When Ti3TaC2 in R-3m is calculated with r2SCAN, the density of states at the Fermi level with spin-orbit coupling is 0.71 per eV per atom and the binding energy per atom relative to free atoms (SOC included) is 6.81 eV per atom.

When Au7 Cu5 Sn1 in Imm2 is calculated with r2SCAN, the density of states at the Fermi level with spin-orbit coupling is 0.28 per eV per atom.

We ran r2SCAN on Ag1 Ga2 Sn2 in P4/mbm and found that its density of states at the Fermi level with spin-orbit coupling is 0.41 per eV per atom.

When Ge6 Hf4 Rh7 in Im3̄m is calculated with r2SCAN, the density of states at the Fermi level with spin-orbit coupling is 0.29 per eV per atom.

When Rh3 Sn1 Sr2 in R3̄m is calculated with r2SCAN, the density of states at the Fermi level with spin-orbit coupling is 0.56 per eV per atom.

We ran r2SCAN on Rh3 Sn2 Zr2 in R3m and found that its density of states at the Fermi level with spin-orbit coupling is 0.52 per eV per atom.

We ran r2SCAN on Mn3 Pd2 Pt3 in Cmmm and found that its density of states at the Fermi level with spin-orbit coupling is 0.47 per eV per atom.

We ran r2SCAN on Ca5 Sn2 in Ibam and found that its density of states at the Fermi level with spin-orbit coupling is 0.05 per eV per atom.